Computed values

At the revTPSS level, the (010) surface of TaYO4 (#14) (film thickness 7.4 Å) shows a computed VBM–CBM gap of 3.6 eV. In experiments on TaYO4 (phase not stated), the optical gap is 5.1 eV (undoped, absorption and luminescence spectra).
According to PBE+D4, the (110) surface of TeSe (#123) (film thickness 11.6 Å) has a computed VBM–CBM gap of 0.0 eV. In experiments on bulk Se0.5Te0.5 (alloy, P3121), the optical gap is 0.75 eV (approximate, nominal composition, optical absorption).
At the PBE0@PBE level, Ga5InTe6 (#8) shows a computed VBM–CBM gap of 1.5 eV.
According to PBE, the (100) surface of SnGeO4 (#65) (film thickness 12.9 Å) has a computed VBM–CBM gap of 0.8 eV.
At the WC level, a (110)-oriented film of BaCl2 (approximately 10 Å thick, with Pb on the outermost Ba sites) shows a computed VBM–CBM gap of 3.5 eV.
At the GLLB-SC level, Cd2TeSe (P-4m2) shows a computed VBM–CBM gap of 1.2 eV.
At the LAK level, NbTaO4 (#47) shows a computed VBM–CBM gap of 0.0 eV.
According to HSE06@PBE, W4TeS3Se4 (Pm) has a computed VBM–CBM gap of 1.4 eV.